crystal & symmetry & system & theory & remark & result \\
\hline
orthorhombic (Pca2_1) ZrO$_{2}$(001) ferroelectric capacitor with N-terminated MoN(0001) electrodes at zero bias & - & 8-cation-layer monodomain film, abrupt interfaces, NiAs-type MoN electrodes strained to match, cubic fluorite as the polarization reference & PBEsol in Quantum ESPRESSO on r²SCAN+rVV10 geometries & the same calculation in HSE06 missed its lab check; the electrode is strained by up to 7.6%; an electrode reconstructed & electron barrier (interface that the polarization points away from) 1.36 eV; electron barrier (interface that the polarization points toward) 2.78 eV; hole barrier (interface that the polarization points away from) 2.51 eV; hole barrier (interface that the polarization points toward) 1.08 eV \\
amorphous SiO2 with one OH group to six Si (modelled as Si36O75H6) & - & one CO molecule, at one cell's bottleneck, in a ring of 7 Si and 7 O atoms, centred 2.08 Å from the nearest atom of the undisturbed glass, closest contact O to O 2.45 Å & rev-vdW-DF2 on r²SCAN+rVV10 geometries & not checked against measurements; the glass is a bond-switching model & barrier to permeation (highest point of the easiest path through the glass, relative to the free gas) 1.04 eV; barrier to diffusion (highest point of the easiest path through the glass, relative to the lowest site) 1.30 eV \\
H loss from cyclic CH(SiH)CHCHCHCH* to cyclic CH(Si)CHCHCHCH* and adsorbed H on Si-terminated NbSi$_{2}$(10$\bar{1}$2) & - & - & rev-vdW-DF2 & this method missed its lab check & activation barrier from the adsorbed reactant 0.02 eV \\
H-terminated Si$_{0.5}$Ge$_{0.5}$(100)-(2×1) (one H per dimer atom) & - & gain peak (mostly the Ge-H stretch of GeH bonded to Ge and two Si) in the infrared difference spectrum (after less before, reacting groups only, field normal to the surface, 20 cm-1 line width) of the step Si-H* + Hf(NMe2)4 → Si-Hf(NMe2)3* + HNMe2, 1.2 nm² supercell & r²SCAN+rVV10 & not checked against measurements; this method's intensities are noisy on Si and Ge, and weak ones by twofold or more; one random arrangement of the alloy; the product may have lower forms & infrared intensity gained (per cell, as that of one line of the same height) 12 km/mol \\
clean monoclinic HfO$_{2}$($\bar{1}$11) slab & - & F atom (bonded to Mo; F-Mo 1.84 Å) of intact adsorbed MoF6, surface concentration Γ = 0.76 nm⁻² & HSE06 ΔSCF on r²SCAN+rVV10 geometries & its lab check passed, but had no case like this; at best metastable, as a reacted form is lower; less sure, as electrons probably drifted into a level that the hole pulls down & core-level F 1s binding energy (from the vacuum level of the adsorbate-free surface, calibrated to one measured line) 690.48 eV \\
free-standing Hf$_{0.5}$Zr$_{0.5}$O$_{2}$ slab (parent phase: monoclinic P21/c, orientation: (110), cation layers: 8) & - & alternating Hf and Zr planes, in-plane lattice parameters relaxed, as-cut areas used, clean surfaces & one-shot HSE06 on r²SCAN+rVV10 orbitals and geometries & not checked against measurements; the k-mesh can miss a band edge & electron affinity (from the bulk band edge, mean of both faces) 1.43 eV \\
gaseous YCl2 & - & name: yttrium dichloride & ωB97X-D3(BJ) & - & Hirshfeld charge on the Y atom 0.60 e; Hirshfeld charge on each Cl atom -0.30 e; Hirshfeld spin population on the Y atom 0.96; Hirshfeld spin population on each Cl atom 0.02 \\
WSi$_{2}$ & I4/mmm & migration of the ruthenium interstitial & r²SCAN & - & magnetic moment of Ru (at the transition state) 0.36 μB; relaxation volume (at the transition state) 25.8 Å³; shortest Ru-Si distance (at the transition state) 2.14 Å; shortest Ru-W distance (at the transition state) 2.45 Å \\
hydrogen in-diffusion at Ru(0001) & - & 1.7 H atoms per nm², from the lowest-energy site up to 2.15 Å below the surface to the lowest-energy site 2.15–4.3 Å below it, without tunneling & RPBE + harmonic transition-state theory on rescaled rev-vdW-DF2 geometries and vibrations & - & log10 of the rate constant in s⁻¹ (200 °C) 6.2; log10 of the rate constant in s⁻¹ (300 °C) 7.4; log10 of the rate constant in s⁻¹ (400 °C) 8.2 \\
initially bare β-Si3N4(10-10), after adsorbing 2.3 HCl per nm² & - & reaction HCl(g) → HCl(surface, split or whole), 1.32 nm² cell & RPA@PBEsol//r²SCAN+rVV10 & not checked against measurements; a rebuilt layer, which a real surface needn't reach & mean reaction energy (from zero up to this coverage) -4.22 eV \\
PtCl2(CO)2 + SiH2Cl2 → PtHCl(CO)2 + SiHCl3 (gas-phase ligand exchange) & - & - & transition-state theory with Eckart tunneling on ωB97M-V//ωB97X-D3(BJ) & not checked against measurements & log10 of the reaction probability per collision (100 °C, high-pressure limit) -20.5; log10 of the reaction probability per collision (200 °C, high-pressure limit) -17.4; log10 of the reaction probability per collision (300 °C, high-pressure limit) -15.4; log10 of the reaction probability per collision (400 °C, high-pressure limit) -14.0 \\
Σ73 (830)[001] symmetric tilt grain boundary in fcc Ir & - & - & RPBE & the same calculation in r2SCAN missed its lab check & grain boundary energy 1.715 J/m² \\
added K atom in a-WO$_{3}$ & - & q = +1, ensemble mean over amorphous models, lowest-energy site in each & r²SCAN & this method missed its lab check; a learned potential made the glass & distance from K to its nearest atom 2.63 Å \\
gas-phase dissociative electron attachment e⁻ + ZrCpMe → ZrMe⁻ + Cp & - & - & r²SCAN-D4//ωB97X-D3(BJ) & not checked against measurements & thermochemical threshold energy at 0 K 3.78 eV \\
otherwise hydrogen-covered germanium (001)-(2×1) surface & - & reaction SiH3CH3(g) → SiH2CH3* + H* (dissociative adsorption) at the two atoms of one dimer (bare Ge and bare Ge), surface cell area 2.56 nm² & HSE06-D3(BJ)//r²SCAN+rVV10 with a ωB97M-V cluster correction & r2SCAN+rVV10 missed its lab check on barriers & activation barrier (from the adsorbed state) 0.86 eV; transition-state energy (relative to the separated reactants) 0.29 eV; reverse barrier 2.12 eV; overall barrier (largest rise from any state to a later one) 0.86 eV \\
InGaZnO$_{4}$ & P2/m & S$_{\mathrm{O}}$ defect, Ga and Zn ordered in rows, charge +3, spin 1/2, on the O site with 3 In and 1 Zn at a mean 2.12 Å, about C1 symmetry, nucleus: S with 1 O at 1.63 Å, 1 Zn at 2.37 Å and 1 In at 2.49 Å, part of the defect and with the most spin & HSE06 & this charge is never the stable one & quadrupole coupling eQVzz/h of ³³S 44.9 MHz; field-gradient asymmetry η 0.83; net spin on the atom (in its Voronoi cell) 0.485 electrons; net s spin on the atom (in its PAW sphere) 0.022 electrons; net p spin on the atom (in its PAW sphere) 0.314 electrons; net d spin on the atom (in its PAW sphere) 0.007 electrons \\
clean, distorted cubic TaN(100) surface & - & C atom (in CH3In; bonded to 3 H and In) of reacted InMe3 (split into CH3In (on Ta) and 2 × CH3 (on Ta)), surface concentration Γ = 0.65 nm⁻² & r²SCAN+rVV10 & the thin slab distorts; the surface is metastable, as it has a lower form; other products may be lower & bond length C-H 1.09 Å; bond length C-In 2.16 Å; height above the adsorbate-free surface's top heavy atom 4.3 Å \\
Ruddlesden-Popper-type Ca$_{2}$HfO$_{4}$ & - & stress-free, space group Pbca, the ideal Ruddlesden-Popper cell's axes a ≤ b, single domain at 0 K and fixed strain & LDA & - & static permittivity along a 19.7; static permittivity along b 19.7; static permittivity along c 14.2 \\
gaseous NiCl2(thf) & - & name: dichloro(tetrahydrofuran)nickel & ωB97M-V//ωB97X-D3(BJ) & - & Ni 3d share of the extra electron's orbital in the relaxed anion 89 %; Cl 3p share of the extra electron's orbital in the relaxed anion 9 %; root-mean-square radius of the extra electron's orbital in the relaxed anion 1.1 Å \\
gas-phase reaction SiH3(iBu) → SiH2 + isobutane & - & - & r²SCAN-D4//PBE0-D3(BJ) & - & reaction enthalpy at 298 K 236.9 kJ/mol \\
amorphous 1:1:2 indium-gallium-zinc oxide & - & O atom (bonded to 1 In, 1 Ga and 1 Zn at 1.88 to 2.15 Å), undefected host, quenched structure no. 3 & HSE06 on r²SCAN geometries & such values missed their lab check; a learned potential made the glass & quadrupole coupling C_Q of ¹⁷O 4.07 MHz \\
one Ti atom on free-standing monolayer 1T-PtS2 with two S vacancies, one in each face and as close as they can be & - & - & RPBE on r²SCAN+rVV10 geometries & not checked against measurements; may not be converged; the empty opening is metastable; a trap on the path costs more to leave & barrier to pass through the sheet from where it lands 0.26 eV \\
α-Al$_{2}$O$_{3}$ & - & H$_{\mathrm{i}}$ defect, charge 0, spin 1/2, about S6 symmetry, nucleus: Al with 6 O at 1.85 to 1.97 Å, 5.51 Å from the atom with the most spin, mean of 6 alike & HSE06 & this charge is never the stable one; the isotropic part lacks core polarization & principal ²⁷Al hyperfine value (smallest in size) 1.06 MHz; principal ²⁷Al hyperfine value (middle in size) 1.09 MHz; principal ²⁷Al hyperfine value (largest in size) 1.48 MHz \\
AlMe2Cl adsorbed on bare wurtzite ZnO(10-10) & - & molecular adsorption, coverage 0.75 nm⁻² & RPA+rSE@PBEsol//r²SCAN+rVV10 & not checked against measurements; counts from the monomer, though the vapour can be largely dimers; at best metastable, as a reacted form is lower in r2SCAN+rVV10 & adsorption energy (negative if bound) -2.69 eV \\
SiH$_{4}$ on Mo(111) & - & - & rev-vdW-DF2 & some starts fell apart, so it may be short-lived & zero-point energy change on adsorption -0.04 eV; net Bader charge on the adsorbate -0.66 e; work function change on adsorption (one adsorbate per 1.2 nm²) 0.30 eV; highest harmonic wavenumber of the adsorbate 2082 cm-1 \\
antiparallel PtSe$_{2}$/GaSe heterobilayer with AbbA AcB stacking (PtSe$_{2}$ on top) & - & site letters run upward, cations lowercase and anions uppercase, layers constrained to equal in-plane lattice constants & optB86b-vdW & not checked against measurements & electrostatic potential step (vacuum above minus below) -96.5 mV \\
unimolecular decomposition of VBr$_{3}$(g) to VBr$_{2}$(g) and Br(g) & - & - & r²SCAN-D4//ωB97X-D3(BJ) & not checked against measurements & bond dissociation energy at 0 K 3.15 eV \\
low-cristobalite SiO$_{2}$(101) (single-silanol coverage: 4.9 nm⁻²) & - & band of the Si-O stretch of OH bonded to Hf and Si (mixed with the motion of the slab's own bonds; one mode per cell) at the reacting site after the step Hf-O-H* + SiCl4 → Hf-O-SiCl3* + HCl (earlier: HfCl4 binds at O-H and loses Cl as HCl, then H2O replaces the grafted group's Cl with OH, releasing HCl (three times)), 1.6 nm² supercell & rev-vdW-DF2 & not checked against measurements; the product may have lower forms & infrared intensity (per cell, field normal to the surface) 51 km/mol \\
an adlayer of SiH3 on Si-terminated Mo3Si(110) & - & 1.35 nm² cell & optB88-vdW//rev-vdW-DF2 & not checked against measurements; at best metastable in rev-vdW-DF2 & mean formation energy per adsorbate (8.9 per nm², against SiH4(g) and H2(g)) -0.14 eV \\
Si & - & Ru$_{\mathrm{i}}$ defect & r²SCAN with HSE06 band edges & a lower state may be missing; a charge may not be stable & lowest stable charge -1 e \\
bare (110) face of NiAl & - & O atom (bonded to 2 Al and Ni of the surface; one of 2 alike) of reacted O2 (split into 2 × O (on Al and Ni)), surface concentration Γ = 1.08 nm⁻² & PBEsol ΔSCF on r²SCAN+rVV10 geometries & its lab check passed, but had no case like this; other products may be lower & core-level O 1s binding energy (from the Fermi level, calibrated to one measured line) 529.93 eV \\
C54-TiSi$_{2}$(111), Si-terminated: cyclo[CH(SiCl$_{2}$)CHCHCHCH]* → cyclo[CH(SiCl)CHCHCHCH]* + Cl* & - & - & harmonic transition-state theory on r²SCAN+rVV10//rev-vdW-DF2 & the same calculation in rev-vdW-DF2 missed its lab check on barriers & log10 of the forward rate constant in s⁻¹ (200 °C) 10.6; log10 of the forward rate constant in s⁻¹ (300 °C) 11.0; log10 of the forward rate constant in s⁻¹ (400 °C) 11.3; log10 of the backward rate constant in s⁻¹ (300 °C, per site at unit coverages) 11.4 \\